Simulation summary

| compound | space group | method | directionally averaged hole effective mass (harmonic mean) [m₀] |
|---|---|---|---|
| LuYO3 | P3m1 | r2SCAN | 0.991 |